Calculated properties

- PdAg₄Zn₄ (I4/mmm): PBEsol bulk modulus B_0 122 GPa